Calculated properties

Q: What does r²SCAN ΔSCF on r²SCAN+rVV10 geometries give for a surface Cu atom (bonded to 9 Cu, and to C of the adsorbate; 0.1 Å above the adsorbate-free surface's top heavy atom) beside intact adsorbed CF3 on bare Cu(111) (coverage 1.14 per nm²) (remark: its lab check passed, but had no case like this)?
A: The Cu 2p3/2 BE (vs. EF, one-point calibration to experiment) is 932.95 eV, the ΔEB(Cu 2p3/2) relative to the substrate line is 0.15 eV, the initial-state contribution to the Cu 2p3/2 core-level shift relative to the substrate peak is 0.46 eV and the Cu 2p3/2 core-level shift from the substrate line (final-state part only) is -0.31 eV.